V2GaC MAX phase, (0001)-plane biaxial strain: +3%, cell clamped out of plane
functional: DFT (PBEsol)
density of states N(E) averaged over approximately E_F ± 0.2 eV: 0.581 states/eV per atom
energy relative to the unstrained structure: 26.96 meV/atom
average in-plane stress (tensile positive): 11.67 GPa

La2CaAl [P4/mmm]
functional: r2SCAN+SOC
density of states N(E) averaged over approximately E_F ± 0.2 eV: 1.359 states/eV per atom
mean carrier speed at the Fermi energy: 2.277 10⁵ m/s

NiSn4 [I4/mmm], (001) plane strained biaxially by +1.2%
functional: hybrid DFT (HSE06)
density of states N(E) averaged over approximately E_F ± 0.2 eV: 0.419 states/eV per atom
energy relative to the unstrained structure: 3.553 meV/atom
average in-plane stress (tensile positive): 1.858 GPa

Zr3NbGa2C2 [P3m1], lattice fixed to that of Zr3NbAl2C2
functional: WC
density of states N(E) averaged over approximately E_F ± 0.2 eV: 0.366 states/eV per atom